First-principles data

With DFT (LDA), we obtain for Th2N2Te (I4/mmm) a static dielectric constant of 29.9. Calculations on LiBeAs (P4/nmm) (+2.25% biaxial strain in the (110) plane, other dimensions held) with DFT-PBE yield a static dielectric constant of 17.9. With DFT-PBE, we obtain for GaAuGeSe4 (I-4) (remark: doubtful) a static dielectric constant of 15.8. Experimentally, Ge3N4 (phase not stated) has a static permittivity of 6.5 (film). Calculations on Ge3N4 (I-43d) with DFT-PBEsol yield a static dielectric constant of 12.3.